{"formula": "AlGaO3", "sg": "R3c", "case": "+3.6% biaxial strain parallel to (0001), zero out-of-plane strain", "xc": "GGA-PBE", "direction-averaged hole mass mh (harmonic mean) [mₑ]": 1.877, "total energy per atom referenced to zero strain [meV/atom]": 39.96, "mean in-plane stress (negative in compression) [GPa]": 17.57}
{"formula": "layered LiNbO2", "case": "+3% (0001) biaxial strain", "xc": "LDA", "direction-averaged hole mass mh (harmonic mean) [mₑ]": 0.560, "total energy per atom referenced to zero strain [meV/atom]": 28.09, "mean in-plane stress (negative in compression) [GPa]": 15.52}